DFT results

At the HISS level, interstitial As in zinc-blende GaAs (F-43m) (net spin 1 μB at charge 0 and 0 μB at charge -1, in a metastable form at charge 0) (remark: such values missed their lab check) shows a FWHM at 0 K of the luminescence from hole capture by a centre of charge -1 of 0.11 eV.
At the HSE level, the Na–Ga complex (Na_i–Ga_Si) in quartz (silica) (P3221) (charge +1, spin 1/2, about C1 symmetry, nucleus: Si with 4 O at 1.59 to 1.70 Å, 1.7 Å from the atom with the most spin) (remark: HSE06, which gave the structure, may spread the hole too far; the isotropic part lacks core polarization) shows a ²⁹Si HFC A_xx (principal value of smallest magnitude) of 28.2 MHz, an intermediate-magnitude principal value of the ²⁹Si hyperfine tensor of 29.7 MHz and a silicon-29 hyperfine interaction along the principal axis of strongest coupling of 30.6 MHz.